Computed values

Sc3CdN [Pm-3m], (210) surface by r2SCAN meta-GGA => surface formation energy 1.86 J/m2
CdInAsS [R3m] by strained cells' stresses (r2SCAN+rVV10) => longitudinal elastic stiffness given to AMSET 91 GPa
Co4CuGe5Nb3Ti2 [I-4m2] by r2SCAN, harmonic => softest optical mode frequency at the Γ point (r2SCAN, negative for an unstable mode) 80 cm-1, frequency of the top phonon branch at Γ at the r2SCAN level, ignoring LO-TO splitting 345 cm-1, r2SCAN minimum phonon frequency ω_min over cell-doubling modes (< 0 if imaginary) 40 cm-1, largest imaginary phonon frequency (r2SCAN, given as negative, 0 if none) 0 cm-1, highest phonon frequency calculated with r2SCAN 348 cm-1, mean phonon wavenumber at the r²SCAN level 219 cm-1
ordered Ge0.2Si0.8C [I-4m2] by HSE06 hybrid DFT => theoretical lowest direct bandgap 2.45 eV, theoretical SOC-corrected band gap 2.22 eV, theoretical density 3.84 g/cm3, energy relative to the most stable decomposition products 85 meV/atom